Simulation summary

Task: estimate the DFT (LDA) result for perovskite BaSnO₃ (+1% uniaxial strain parallel to [001]).
Answer: electron effective mass 0.14 m₀
In experiments on BaSnO3 (cubic perovskite, Pm-3m), the electron mass is 0.19 m_e (film, 1.6e+19 carriers per cm³, at or below this carrier density).

Q: What does DFT (LDA) give for Mg₂SiO₄ [P3̄m1, no. 164]?
A: The electron effective mass is 0.42 m₀.

Task: estimate the DFT (PBEsol) result for SrCaAsI [Pmm2, no. 25] ((001) plane strained biaxially by +1%).
Answer: electron effective mass 0.27 m₀

Q: What does PBE+D3(BJ) give for Ga₄TeSe₃ [P3m1, no. 156]?
A: The electron effective mass is 0.09 m₀.